DFT results

compound, case, functional, remark, work-function-corrected C 1s binding energy shift vs. C with 4 bonded H neighbours in CH4 vapour (Φ of the adsorbate-free surface added) [eV]
pristine Mo(110), "C atom (in C10H9Ni; bonded to 2 C, and to 3 Mo of the surface) of reacted NiCp2 (split into C10H9Ni (on Mo) and H (on Mo)), coverage 0.89 × 10¹⁴ cm⁻²", RPBE ΔSCF on r2SCAN+rVV10 geometries, not checked against measurements; other products may be lower, -2.71